DFT results

1. reaction Co(CH3C(CH2)CH3)(tmeda)Cl* → Co(tmeda)Cl* + CH3C(CH2)CH3* on Al/Co-terminated CoAl(110), tmeda: tetramethylethylenediamine: RPBE//rev-vdW-DF2 (remark: a bond is so stretched that an adsorbate may be little more than its pieces; the barrier may be far too high, as the path may not begin at the reactant's lowest pose; no saddle, as the path falls straight to the products; further bonds break past the saddle) maximum energy along the proposed reaction path, relative to the adsorbed reactant 0.03 eV
2. elementary step Al(CH₃)Cl* → Al(CH₃)* + Cl* at the Al/Ni-terminated (110) surface of NiAl: optB88-vdW//rev-vdW-DF2 (remark: the same calculation in rev-vdW-DF2 missed its lab check; no saddle was found on the path; the top lies below the separated reactants or products) maximum energy along the proposed reaction path, relative to the adsorbed reactant 0.44 eV